First-principles data

Compound	Symmetry	Method	Ordinary-ray index of refraction at a wavelength of 589 nm	Real part of the refractive index for E ∥ c at 589 nm
CuRb₂BrF₆	I4/mmm	r2SCAN shifted to the HSE06 gap	4.65	1.80
CaAg₂C₂O₆	R-3	r2SCAN shifted to the HSE06 gap	1.85	1.67